First-principles data

r2SCAN gives interstitial H in amorphous InGaZnO4 of low density (4.75 g/cm³) (charge +1, as a hydroxyl whose O is bonded to Ga at 1.97 Å, In at 2.14 Å, Zn at 2.47 Å, with the next O 2.16 Å from H) (remark: a learned potential made the glass; this method's wavenumbers just missed their lab check) a harmonic vibrational frequency of the O-H stretch of 3452 1/cm, a length of the O–H bond of 0.981 Å and a Q_B(H) of 0.62 e.

r2SCAN+rVV10 predicts that SiH3Cl adsorbed on bare α-Al2O3(0001) (coverage 0.73 per nm², reacted: split into SiH3 (on O) and Cl (on Al), 1 Si-Cl bond opened) (remark: not checked against measurements; other products may be lower) has a reactive adsorption energy relative to the gas-phase molecule (negative = exothermic) of -2.02 eV.

r2SCAN+rVV10 predicts that wz-GaN:Zn,Si with 12.5% Zn and 12.5% Si as percentages of all cation sites (fully relaxed, single Ga36Zn6Si6N48 SQS) has a density (ρ) of 5.839 g/cm3, an effective frequency of polar phonons polarised perpendicular to c of 549 1/cm and an effective polar phonon frequency along c of 529 1/cm.

transition-state theory with Eckart tunneling on ωB97M-V//ωB97X-D3(BJ) predicts that the reaction of TaCl5 with SiH2Cl2 to form Ta(SiHCl2)Cl4 and HCl in the gas phase (remark: not checked against measurements) has a base-10 logarithm of the limiting high-pressure rate constant k_∞ in cm³ molecule⁻¹ s⁻¹ at 100 °C of -36.3, a base-10 logarithm of the limiting high-pressure rate constant k_∞ in cm³ molecule⁻¹ s⁻¹ at 200 °C of -31.7, a base-10 logarithm of the limiting high-pressure rate constant k_∞ in cm³ molecule⁻¹ s⁻¹ at 300 °C of -28.6 and a base-10 logarithm of the limiting high-pressure rate constant k_∞ in cm³ molecule⁻¹ s⁻¹ at 400 °C of -26.5.

CCSD(T)//ωB97X-D3(BJ) predicts that gaseous Fe(CO)3 (name: tricarbonyliron) (remark: not checked against measurements; spin-contaminated; a ground state's spin is unsure) has an adiabatic electron affinity of 1.75 eV.

PW6B95-D3(BJ)//ωB97X-D3(BJ) predicts that the gas-phase ligand exchange Ir(acac)(CO)2 + Al(C2H5)3 → Ir(C2H5)(CO)2 + Al(C2H5)2(acac) (acac: acetylacetonate) (remark: not checked against measurements) has an enthalpy barrier at 298 K with respect to the free reactants on the singlet potential energy surface of -15.1 kJ/mol.

r2SCAN+rVV10//rev-vdW-DF2 gives Co(CO)4 adsorbed on Al/Co-terminated CoAl(110) (remark: the same calculation in rev-vdW-DF2 missed its lab check; some starts fell apart, so it may be short-lived; the slab's lower magnetic state isn't used) an energy of adsorption (negative = exothermic) of -4.07 eV and a ΔE_form (ref. Co(s), CH4(g), H2O(g), H2(g)) of 5.75 eV.

LDA on r2SCAN+rVV10 geometries gives a free-standing (010) slab of nonpolar orthorhombic (Pbcn) ZrO2 with 2 cation layers (hkl relative to a 5.0 Å × 5.6 Å × 5.2 Å cell, unpassivated) (remark: not checked against measurements) a polymorph energy of the bulk from which the slab was cut, measured from the monoclinic (P21/c) bulk of 198.1 meV per cation.